Computed values

r2SCAN on HSE06 geometries gives S on O's site next to Ta on Hf's site in monoclinic HfO2 (P21/c) (charge -1, spin 1, on the O site with 3 Hf at a mean 2.08 Å, about C1 symmetry, nucleus: Ta with 6 O at 2.14 to 2.24 Å and 1 S at 2.33 Å, part of the defect and with the most spin) a net spin on the atom (in its Voronoi cell) of 1.186 electrons. r2SCAN on HSE06 geometries predicts that a Zn-for-Si substitution (Zn_Si) in 3C-silicon carbide (F-43m, no. 216) (3C polytype, charge 0, spin 1, about C3v symmetry, nucleus: Si with 4 C at 1.87 to 1.90 Å, 1.87 Å from the atom with the most spin, mean of 6 alike) has a net spin on the atom (in its Voronoi cell) of 0.007 electrons.